First-principles data

## Hf3N4 (space group R-3m)
DFT (r2SCAN) results
lowest Γ-point phonon frequency excluding acoustic modes (imaginary reported as negative): 58.70 cm^-1
κl,avg (300 K): 7.454 W/m·K
lattice thermal conductivity perpendicular to the c axis at 300 K: 8.283 W/m·K
mean κ_lat of the monoisotopic crystal at T = 300 K: 7.473 W/m·K

## MgRhZn (space group Amm2), +2% biaxial strain in the (100) plane
DFT (PBEsol) results
DOS within ~0.2 eV of EF: 0.257 states/eV per atom
energy difference ΔE with respect to the unstrained lattice: 8.130 meV/atom
direction-averaged in-plane stress σip (positive for tension): 4.305 GPa

## In3SiCN3 (space group Pm)
DFT (PBEsol) results
electron band mass: 0.13 m_e

## HfSeH2 (space group Pmn21), -1% uniaxial strain along [100]
DFT (r2SCAN) results
calculated energy band gap: 0.42 eV